{"formula": "[Ag(C3H3O4)(H2O)2] in water", "case": "distorted T-shaped, singlet, ligand bound by 1 carboxyl O, protonated at carboxyl O; ligand, in any protonation state: malonate", "xc": "B3LYP-D4/C-PCM with no outer waters", "bond length from Ag to the ligand's carboxyl O [Å]": 2.199, "shortest bond length from Ag to water [Å]": 2.281, "longest bond length from Ag to water [Å]": 2.523}